crystal & case & theory & remark & initial-state Zn 1s core-level binding energy shift relative to the Zn average in the defect-free film [eV] & initial-state Zn 1s core-level shift (CLS) from the same atom's binding energy in the pristine structure [eV] \\
\hline
low-density a-InGaZnO4 (ρ = 5.53 g/cm³) & Zn atom (bonded to 4 O; 3.44 Å from the defect) at an O vacancy (charge +2; the missing O was bonded to 1 In, 1 Ga and 1 Zn; nearest metals Zn at 2.4 Å, In at 2.5 Å, Ga at 2.7 Å, Zn at 3.0 Å and In at 3.2 Å) & DFT-r2SCAN & not checked against measurements; a learned potential made the glass; without the cell's charged background, about 0.2 eV higher per unit of positive charge; with the core hole its sign may differ & 0.33 & 0.20 \\
a-InGaZnO (In:Ga:Zn = 5:1:3) & Zn atom (bonded to 4 O; 3.64 Å from the defect) at an O vacancy holding one H (charge -1; as H on metal; the missing O was bonded to 3 In and 1 Zn; nearest metals In at 1.9 Å, Zn at 2.3 Å, In at 2.3 Å, In at 2.5 Å and In at 3.7 Å) & DFT-r2SCAN & not checked against measurements; a learned potential made the glass; it may ionize in a larger cell; metals trap two of the electrons, and in HSE06 such forms are almost never as stable as charge +1; without the cell's charged background, about 0.2 eV higher per unit of positive charge; with the core hole its sign may differ & -0.06 & -0.07 \\
a-InGaZnO (In:Ga:Zn = 4:2:3) & Zn atom (bonded to 5 O; 2.53 Å from the defect) at interstitial H (charge -1; as a hydroxyl; nearest metals In at 2.3 Å, In at 2.5 Å, Zn at 2.5 Å, In at 2.6 Å and In at 2.8 Å) & DFT-r2SCAN & not checked against measurements; a learned potential made the glass; metals trap two of the electrons, and in HSE06 such forms are almost never as stable as charge +1; without the cell's charged background, about 0.2 eV higher per unit of positive charge; with the core hole its sign may differ & -0.56 & 0.30 \\
a-InGaZnO (In:Ga:Zn = 1:3:6) & Zn atom (bonded to 4 O; 3.50 Å from the defect) at an O vacancy (charge 0; the missing O was bonded to 1 In, 1 Ga and 1 Zn; nearest metals Ga at 1.7 Å, In at 1.8 Å, Zn at 2.5 Å, Zn at 3.3 Å and Zn at 3.5 Å) & DFT-r2SCAN & not checked against measurements; a learned potential made the glass; with the core hole its sign may differ & -0.02 & 0.06 \\
indium zinc oxide (amorphous, 1 In per 1 Zn) & Zn atom (bonded to 4 O; 2.87 Å from the defect) at an O vacancy holding one H (charge -1; as H on metal; the missing O was bonded to 3 In and 1 Zn; nearest metals In at 1.7 Å, In at 2.3 Å, In at 2.5 Å, In at 2.5 Å and Zn at 3.5 Å) & DFT-r2SCAN & not checked against measurements; a learned potential made the glass; it may ionize in a larger cell; metals trap two of the electrons, and in HSE06 such forms are almost never as stable as charge +1; without the cell's charged background, about 0.2 eV higher per unit of positive charge; with the core hole its sign may differ & -0.10 & -0.07 \\
amorphous In-Ga-Zn oxide (In:Ga:Zn = 2:2:1) & Zn atom (bonded to 4 O; 3.35 Å from the defect) at interstitial H (charge +1; as a hydroxyl; nearest metals Zn at 2.5 Å, Zn at 2.6 Å, Ga at 2.7 Å, In at 2.7 Å and In at 2.9 Å) & DFT-r2SCAN & not checked against measurements; a learned potential made the glass; without the cell's charged background, about 0.2 eV higher per unit of positive charge; with the core hole its sign may differ & 0.16 & 0.03 \\
a-InGaZnO (In:Ga:Zn = 10:1:1) & Zn atom (neighbours O at 1.91, 1.93, 1.98 and 2.03 Å; nearest metal In at 3.05 Å; 2.22 Å from the defect) at interstitial H (charge +1; as a hydroxyl; nearest metals Zn at 2.2 Å, In at 2.6 Å, In at 2.7 Å, In at 2.8 Å and In at 2.9 Å) & DFT-r2SCAN & not checked against measurements; a learned potential made the glass; without the cell's charged background, about 0.2 eV higher per unit of positive charge; with the core hole its sign may differ & 0.11 & 0.60 \\
a-InGaZnO (In:Ga:Zn = 1:1:2) & Zn atom (bonded to 4 O; to 3 O without the defect; 3.60 Å from the defect) at interstitial H (charge -1; as H on metal; nearest metals Ga at 1.6 Å, Zn at 2.1 Å, Zn at 3.0 Å, In at 3.2 Å and Zn at 3.3 Å) & DFT-r2SCAN & not checked against measurements; a learned potential made the glass; usually not the lowest form at this charge; includes a lasting rearrangement of the glass; without the cell's charged background, about 0.2 eV higher per unit of positive charge; with the core hole its sign may differ & -0.04 & -0.51 \\
indium zinc oxide (amorphous, 2 In per 1 Zn) & Zn atom (neighbours O at 2.05, 2.11, 2.13, 2.13 and 2.15 Å; nearest metal In at 2.92 Å; 2.95 Å from the defect) at interstitial H (charge +1; as a hydroxyl; nearest metals Zn at 2.7 Å, In at 2.7 Å, In at 2.9 Å, Zn at 3.0 Å and In at 3.2 Å) & DFT-r2SCAN & not checked against measurements; a learned potential made the glass; without the cell's charged background, about 0.2 eV higher per unit of positive charge; with the core hole its sign may differ & 0.01 & -0.33 \\
a-InGaZnO (In:Ga:Zn = 1:2:1) & Zn atom (bonded to 5 O; 3.56 Å from the defect) at an O vacancy (charge 0; the missing O was bonded to 1 In, 2 Ga and 1 Zn; nearest metals Ga at 1.6 Å, In at 1.7 Å, Ga at 2.1 Å, Zn at 2.5 Å and Zn at 3.6 Å) & DFT-r2SCAN & not checked against measurements; a learned potential made the glass; with the core hole its sign may differ & -0.15 & -0.02 \\
a-InGaZnO (In:Ga:Zn = 5:1:6) & Zn atom (bonded to 4 O; 3.96 Å from the defect) at interstitial H (charge -1; as H on metal; nearest metals Ga at 1.6 Å, Ga at 2.4 Å, Zn at 2.4 Å, Zn at 2.9 Å and In at 3.2 Å) & DFT-r2SCAN & not checked against measurements; a learned potential made the glass; usually not the lowest form at this charge; without the cell's charged background, about 0.2 eV higher per unit of positive charge; with the core hole its sign may differ & -0.41 & 0.11 \\
amorphous In-Zn oxide (In:Zn = 1:2) & Zn atom (bonded to 4 O; 3.03 Å from the defect) at an O vacancy (charge +2; the missing O was bonded to 4 In; nearest metals In at 2.4 Å, In at 2.4 Å, In at 2.5 Å, In at 2.7 Å and Zn at 3.0 Å) & DFT-r2SCAN & not checked against measurements; a learned potential made the glass; the structure isn't a minimum in HSE06; without the cell's charged background, about 0.2 eV higher per unit of positive charge; with the core hole its sign may differ & -0.21 & -0.01 \\
indium zinc oxide (amorphous, 1 In per 3 Zn) & Zn atom (bonded to 4 O; 3.43 Å from the defect) at an O vacancy holding one H (charge -1; as H on metal; the missing O was bonded to 3 In and 1 Zn; nearest metals In at 1.7 Å, Zn at 2.0 Å, Zn at 2.2 Å, Zn at 2.7 Å and Zn at 3.0 Å) & DFT-r2SCAN & not checked against measurements; a learned potential made the glass; it may ionize in a larger cell; metals trap two of the electrons, and in HSE06 such forms are almost never as stable as charge +1; without the cell's charged background, about 0.2 eV higher per unit of positive charge; with the core hole its sign may differ & -0.40 & -0.16 \\
a-InGaZnO (In:Ga:Zn = 2:1:2) & Zn atom (bonded to 5 O; 3.64 Å from the defect) at interstitial H (charge -1; as H on metal; nearest metals Ga at 1.7 Å, Ga at 1.8 Å, In at 2.7 Å, Zn at 3.0 Å and Ga at 3.3 Å) & DFT-r2SCAN & not checked against measurements; a learned potential made the glass; usually not the lowest form at this charge; without the cell's charged background, about 0.2 eV higher per unit of positive charge; with the core hole its sign may differ & 0.09 & -0.16 \\
a-InGaZnO (In:Ga:Zn = 1:1:4) & Zn atom (bonded to 4 O; 3.97 Å from the defect) at an O vacancy holding one H (charge -1; as H on metal; the missing O was bonded to 1 In, 1 Ga and 2 Zn; nearest metals Zn at 1.6 Å, In at 1.6 Å, Zn at 2.1 Å, Zn at 2.4 Å and Ga at 2.9 Å) & DFT-r2SCAN & not checked against measurements; a learned potential made the glass; it may ionize in a larger cell; metals trap two of the electrons, and in HSE06 such forms are almost never as stable as charge +1; without the cell's charged background, about 0.2 eV higher per unit of positive charge; with the core hole its sign may differ & 0.16 & 0.01 \\
a-InGaZnO (In:Ga:Zn = 2:1:3) & Zn atom (bonded to 5 O; 3.42 Å from the defect) at an O vacancy holding one H (charge -1; as H on metal; the missing O was bonded to 1 In, 1 Ga and 2 Zn; nearest metals In at 1.9 Å, Ga at 1.9 Å, Zn at 2.4 Å, Zn at 2.4 Å and Zn at 3.4 Å) & DFT-r2SCAN & not checked against measurements; a learned potential made the glass; it may ionize in a larger cell; metals trap two of the electrons, and in HSE06 such forms are almost never as stable as charge +1; without the cell's charged background, about 0.2 eV higher per unit of positive charge; with the core hole its sign may differ & 0.01 & -0.08 \\
indium zinc oxide (amorphous, 5 In per 1 Zn) & Zn atom (bonded to 4 O; 3.27 Å from the defect) at interstitial H (charge -1; as H on metal; nearest metals In at 1.9 Å, In at 2.0 Å, In at 2.2 Å, In at 3.2 Å and Zn at 3.3 Å) & DFT-r2SCAN & not checked against measurements; a learned potential made the glass; usually not the lowest form at this charge; without the cell's charged background, about 0.2 eV higher per unit of positive charge; with the core hole its sign may differ & -0.03 & -0.05 \\
amorphous In-Ga-Zn oxide (In:Ga:Zn = 1:3:2) & Zn atom (bonded to 4 O; 3.23 Å from the defect) at an O vacancy holding one H (charge -1; as H on metal; the missing O was bonded to 2 In and 1 Ga; nearest metals Ga at 1.8 Å, In at 1.8 Å, In at 2.0 Å, Ga at 3.2 Å and Ga at 3.2 Å) & DFT-r2SCAN & not checked against measurements; a learned potential made the glass; it may ionize in a larger cell; metals trap two of the electrons, and in HSE06 such forms are almost never as stable as charge +1; without the cell's charged background, about 0.2 eV higher per unit of positive charge; with the core hole its sign may differ & 0.17 & 0.01 \\
gallium zinc oxide (amorphous, 2 Ga per 1 Zn) & Zn atom (bonded to 4 O; 3.54 Å from the defect) at interstitial H (charge -1; as H on metal; nearest metals Zn at 1.7 Å, Zn at 1.8 Å, Zn at 1.9 Å, Ga at 3.1 Å and Ga at 3.5 Å) & DFT-r2SCAN & not checked against measurements; a learned potential made the glass; usually not the lowest form at this charge; includes a lasting rearrangement of the glass; without the cell's charged background, about 0.2 eV higher per unit of positive charge; with the core hole its sign may differ & -0.13 & 0.12 \\
amorphous Ga-Zn oxide (Ga:Zn = 1:2) & Zn atom (bonded to 4 O; 3.92 Å from the defect) at interstitial H (charge -1; as H on metal; nearest metals Ga at 1.5 Å, Zn at 2.2 Å, Zn at 2.3 Å, Zn at 2.9 Å and Zn at 3.4 Å) & DFT-r2SCAN & not checked against measurements; a learned potential made the glass; usually not the lowest form at this charge; without the cell's charged background, about 0.2 eV higher per unit of positive charge; with the core hole its sign may differ & -0.68 & -0.36 \\
a-InGaZnO (In:Ga:Zn = 3:1:1) & Zn atom (bonded to 4 O; 3.40 Å from the defect) at an O vacancy holding one H (charge +1; as H on metal; the missing O was bonded to 3 In; nearest metals In at 2.0 Å, In at 2.1 Å, In at 2.2 Å, In at 3.2 Å and Ga at 3.6 Å) & DFT-r2SCAN & not checked against measurements; a learned potential made the glass; without the cell's charged background, about 0.2 eV higher per unit of positive charge; with the core hole its sign may differ & 0.28 & 0.01 \\
a-InGaZnO (In:Ga:Zn = 3:1:2) & Zn atom (bonded to 4 O; 2.81 Å from the defect) at interstitial H (charge -1; as a hydroxyl; nearest metals Ga at 2.5 Å, In at 2.8 Å, Zn at 2.8 Å, Zn at 3.2 Å and Ga at 3.3 Å) & DFT-r2SCAN & not checked against measurements; a learned potential made the glass; it may ionize in a larger cell; metals trap two of the electrons, and in HSE06 such forms are almost never as stable as charge +1; without the cell's charged background, about 0.2 eV higher per unit of positive charge; with the core hole its sign may differ & 0.87 & 0.61 \\
indium zinc oxide (amorphous, 1 In per 5 Zn) & Zn atom (bonded to 4 O; 3.92 Å from the defect) at an O vacancy (charge 0; the missing O was bonded to 4 Zn; nearest metals Zn at 1.4 Å, Zn at 1.7 Å, Zn at 2.1 Å, Zn at 2.5 Å and Zn at 3.6 Å) & DFT-r2SCAN & not checked against measurements; a learned potential made the glass; with the core hole its sign may differ & 0.25 & 0.04 \\
gallium zinc oxide (amorphous, 1 Ga per 5 Zn) & Zn atom (bonded to 4 O; 3.40 Å from the defect) at an O vacancy holding one H (charge +1; as H on metal; the missing O was bonded to 1 Ga and 3 Zn; nearest metals Zn at 1.5 Å, Zn at 2.1 Å, Zn at 2.1 Å, Ga at 2.4 Å and Zn at 3.4 Å) & DFT-r2SCAN & not checked against measurements; a learned potential made the glass; without the cell's charged background, about 0.2 eV higher per unit of positive charge; with the core hole its sign may differ & -0.30 & 0.01 \\